First-principles data

Q: What does r2SCAN give for SrMgLaIn (space group #216)?
A: The lattice constant a is 8.051 Å, the density is 4.655 g/cm³, the mean distance to the nearest neighbour is 3.486 Å and the shortest distance between two atoms is 3.486 Å.

Q: What does r²SCAN+rVV10 give for an Ir-for-Pb substitution (IrPb) in orthorhombic PbO (1 out of 16)?
A: The lattice constant a is 5.919 Å, the lattice constant b is 5.606 Å, the lattice constant c is 4.641 Å, the mean distance from the doped site to its 4 nearest neighbours is 2.036 Å and the change in volume per atom is 0.073 %.

Q: What does r2SCAN give for a C-for-N substitution (CN) in Zn2NBr (space group #33) (1 out of 8)?
A: The lattice constant a is 6.261 Å, the lattice constant b is 7.512 Å, the lattice constant c is 6.172 Å, the mean distance from the doped site to its 4 nearest neighbours is 1.944 Å and the change in volume per atom is 0.615 %.

Task: estimate the r2SCAN result for Ti2V3Fe (space group R-3m).
Answer: lattice constant a 5.029 Å and lattice constant c 11.52 Å